When mobile electrons in Au<sub>2</sub>BaGeSe<sub>2</sub>S<sub>2</sub> (C2) is calculated with r2SCAN + SOC (remark: The undoped crystal's own electrons and holes change the coefficient by 10 μV/K or more up to 10¹⁸ per cm³ at 900 K, and the second set's often at heavier doping and lower temperature too. Those values hang on the gap, and on giving electrons and holes the same relaxation time. r2SCAN usually makes a gap too narrow. HSE06 gives these bands a gap of 1.38 eV), the highest power factor over relaxation time (300 K) is 5.3 ×10¹⁰ W/(m K² s), the highest power factor over relaxation time (600 K) is 14 ×10¹⁰ W/(m K² s) and the highest power factor over relaxation time (900 K) is 26 ×10¹⁰ W/(m K² s).
We ran HSE06 + SOC on hole transport in TaO<sub>2</sub> (I4<sub>1</sub>/a) and found that its Seebeck coefficient at 300 K (doping 1e+18 per cm³) is 712 μV/K, its Seebeck coefficient at 300 K (doping 1e+19 per cm³) is 514 μV/K, its Seebeck coefficient at 300 K (doping 1e+20 per cm³) is 316 μV/K and its Seebeck coefficient at 300 K (doping 1e+21 per cm³) is 120 μV/K.
When GaPdHf (P-62c) is calculated with DFT (r2SCAN), the resistivity rise at 300 K is 0.34 % per K, the resistivity at 77 K is 46 μΩ cm, the resistivity of 8nm wire along best of three axes at 300 K is 100 μΩ cm, the current weighted mean free path at 300 K is 1.9 nm, the Drude lifetime at 300 K is 6.5 fs and the electronic thermal conductivity by Wiedemann Franz at 300 K is 3.4 W/(m K).
When hole transport in Sb<sub>4</sub>Se<sub>3</sub>S<sub>3</sub> (P2<sub>1</sub>/m) is calculated with HSE06 + SOC, the Seebeck coefficient at 300 K (doping 1e+18 per cm³) is 556 μV/K, the Seebeck coefficient at 300 K (doping 1e+19 per cm³) is 359 μV/K, the Seebeck coefficient at 300 K (doping 1e+20 per cm³) is 176 μV/K and the Seebeck coefficient at 300 K (doping 1e+21 per cm³) is 60 μV/K.
When V<sub>3</sub>Si<sub>2</sub>O<sub>8</sub> (Pc) is calculated with r2SCAN+U and HSE06, the elastic constant (C46) is -14.6 GPa.
When mobile electrons in Y<sub>7</sub>LuO<sub>12</sub> (I2<sub>1</sub>2<sub>1</sub>2<sub>1</sub>) is calculated with r2SCAN + SOC, the Seebeck coefficient at 300 K (doping 1e+18 per cm³) is -414 μV/K, the Seebeck coefficient at 300 K (doping 1e+19 per cm³) is -223 μV/K, the Seebeck coefficient at 300 K (doping 1e+20 per cm³) is -74 μV/K and the Seebeck coefficient at 300 K (doping 1e+21 per cm³) is -11 μV/K.
When ZrYO<sub>3</sub> (C2) is calculated with DFT (r2SCAN), the mean phonon frequency (Y) is 198 cm-1, the mean phonon frequency (Zr) is 199 cm-1 and the mean phonon frequency (O) is 408 cm-1.
We ran DFT (r2SCAN) on AgSbO<sub>3</sub> (C2/m) (remark: without LO-TO splitting) and found that its highest zone-center phonon is 653 cm-1.
When CaCoC<sub>2</sub>O<sub>6</sub> (R-3) is calculated with r2SCAN+U, the highest mode slope is 4.9 cm-1/GPa, the highest mode Gruneisen parameter is 0.34, the least Gruneisen parameter of modes from 50 cm-1 is -1.0 and the bulk modulus is 100 GPa.
When hole transport in Mg<sub>2</sub>GeO<sub>4</sub> (Pnma) is calculated with r2SCAN + SOC, the highest power factor over relaxation time (300 K) is 13 ×10¹⁰ W/(m K² s), the highest power factor over relaxation time (600 K) is 23 ×10¹⁰ W/(m K² s) and the highest power factor over relaxation time (900 K) is 26 ×10¹⁰ W/(m K² s).
We ran DFT (r2SCAN) on Ru<sub>2</sub>Eu<sub>5</sub>O<sub>12</sub> (C2/m) and found that its mean phonon frequency (Eu) is 137 cm-1, its mean phonon frequency (Ru) is 252 cm-1 and its mean phonon frequency (O) is 398 cm-1.
When InNiF<sub>6</sub> (P-1) is calculated with r2SCAN+U and HSE06, the highest polar longitudinal frequency is 674 cm-1.